DFT results

Formula & Symmetry & Case & Functional & Surface energy [J/m2] \\
\hline
(112) Ti$_{4}$GeSi$_{7}$ surface & I2$_{1}$2$_{1}$2$_{1}$ & - & r2SCAN & 1.76 \\
Mn4Ir7Ge6 & Im-3m & (321) surface & r2SCAN & 1.71 \\